DFT results

According to BEEF-vdW, H$_{4}$LuO$_{4}$Sc$_{3}$Se$_{4}$ [Cm, no. 8] has a m$_{e}$* of 1.26 mₑ. At the r2SCAN+SOC level, a neutral Ir vacancy in IrNi3Si2 [Pmc21] (24-atom cell, from the pure elements) (remark: doubtful: it includes the strain energy of another functional's geometry) shows an energy of formation of 1.26 eV. According to GGA-PBEsol, a neutral Ge interstitial in Ge7Si [Pm] (64-atom cell, Ge-rich) has an energy of formation of 2.61 eV. According to GGA-PBEsol, a Bi$_{Sb}$ center in As$_{2}$GaIn$_{3}$Sb$_{2}$ [Pmm2, no. 25] (substitution level 1/8) has an energy of substitution of 0.38 eV. At the WC level, Ba$_{6}$NPd [C2/m, no. 12] shows an electronic DOS in a window of about ±0.4 eV centered on the Fermi energy of 0.826 states/eV per atom. At the r2SCAN+rVV10+SOC level, an AgSr$_{8}$(100) slab [I4/mmm, no. 139] (13.7 Å thick film) shows an electron work function of 2.64 eV. According to GGA-PBEsol, a (110) film of SnAu (about 15 Å thick, with Bi for the outermost Sn) has a nearest-neighbor distance averaged over all atoms of 2.994 Å, a thickness between the outermost atoms of 12.94 Å and a shortest interatomic distance between a substituted site and the remainder of the film of 3.043 Å. According to HISS, Mo$_{4}$Nb$_{3}$Ta$_{3}$W$_{4}$ [Cmmm, no. 65] (remark: doubtful: it includes the strain energy of another functional's geometry) has a mixing energy relative to Ta$_{3}$W$_{2}$Mo$_{2}$ and Nb$_{3}$W$_{2}$Mo$_{2}$ in the Fmmm structure of 0.083 meV/atom.